Computed values

α-MoSi2 [I4/mmm], Mg on Mo's site by PBEsol (remark: not checked against measurements) => ΔE^f (hydrostatic, ΔV/V0 = -1.5%) 115 meV, ΔE^f (hydrostatic, ΔV/V0 = +1.5%) -120 meV, ΔEf at -2% biaxial strain in the (001) plane 219 meV, ΔEf at +2% biaxial strain in the (001) plane -335 meV, formation energy relative to the unstrained crystal at -1% strain under [100] uniaxial stress 38 meV, formation energy relative to the unstrained crystal at +1% strain under [100] uniaxial stress -63 meV
zinc-blende GaP, H interstitial paired with the P vacancy, minimum-energy configuration at every charge state by HSE06 (remark: not checked against measurements) => ΔEf (q = +2, EF = E_VBM) at a hydrostatic volume change ΔV/V0 = -1.5% 85 meV, ΔEf (q = +2, EF = E_VBM) at a hydrostatic volume change ΔV/V0 = +1.5% -93 meV, change in defect formation energy at -2% biaxial strain in the (001) plane, most favorable orientation, charge state +2, Fermi level at the VBM 247 meV, change in defect formation energy at +2% biaxial strain in the (001) plane, most favorable orientation, charge state +2, Fermi level at the VBM 98 meV, change in defect formation energy at -1% strain under uniaxial stress along [110] for charge state +2, most favorable orientation, Fermi level at the VBM 141 meV, change in defect formation energy at +1% strain under uniaxial stress along [110] for charge state +2, most favorable orientation, Fermi level at the VBM 24 meV